[HSE06 on r²SCAN+rVV10 geometries] In-doped wurtzite Al0.83Sc0.17N with In on 2.08% of cation sites, zero stress, one Al39Sc8InN48 special quasirandom structure (SQS) (remark: this method missed its lab check): theoretical bandgap energy (counting any defect levels) = 5.07 eV
[rev-vdW-DF2 with spin-orbit coupling] bilayer of α-In2Se3-type In2S3 (fourfold side down) on α-In2Se3-type In2S3 (fourfold side up) in AcBbA CbBaC stacking, anion positions in capital letters, lowest atomic plane first (remark: not checked against measurements; a layer's own planes slip at some shifts, so it may keep its form only by symmetry): theoretical bandgap energy = 0.88 eV